{"formula": "amorphous InGaZnO4", "case": "O atom (neighbours Ga at 1.89 Å (which has 3 O), Zn at 1.99 Å (4 O), Zn at 2.01 Å (4 O), Ga at 2.34 Å (5 O); 1.63 Å from the defect) at an O vacancy holding one H (charge -1; as H on metal; the missing O was bonded to 2 Ga and 2 Zn; nearest metals Zn at 2.0 Å, Ga at 2.0 Å, Zn at 2.0 Å, Ga at 2.4 Å and Zn at 3.3 Å)", "xc": "r2SCAN", "remark": "such values missed their lab check; a learned potential made the glass; metals trap two of the electrons, and in HSE06 such forms are almost never as stable as charge +1", "¹⁷O quadrupolar coupling constant C_Q [MHz]": 3.48, "EFG asymmetry parameter η": 0.50}